Calculated properties

Calculations on an interstitial nitrogen atom paired with a substitutional sulfur atom on the copper site in copper in Fm-3m (108-site supercell) with r²SCAN yield a pair separation r(N–S) for the most stable structure identified of 3.36 Å.